Computed values

r²SCAN predicts that Sr2NCl [R-3m, no. 166] has an E_f of -1.70 eV per atom.
r²SCAN predicts that Lu3ZrP4 [Pm-3m] has an E_f of -1.74 eV per atom.
MACE-MPA-0 (machine-learned potential) predicts that NaAlTe2 [I4/mcm, no. 140] has an E_f of -0.71 eV per atom.
PBE gives Zr2GeSiO8 [Cmmm] an E_f of -2.64 eV per atom.
PBE predicts that Pb2ZrTiO6 [P4/mmm, no. 123] (remark: doubtful: it includes the strain energy of another functional's geometry) has an E_f of -2.36 eV per atom.
LDA gives Hg3STe2 [P3m1, no. 156] an E_f of -0.11 eV per atom.
r²SCAN gives Hf3MoSi4 [Pm, no. 6] (remark: doubtful: it includes the strain energy of another functional's geometry) an E_f of -0.66 eV per atom.
PBE predicts that CdHgTe2 [P3m1, no. 156] has an E_f of -0.32 eV per atom.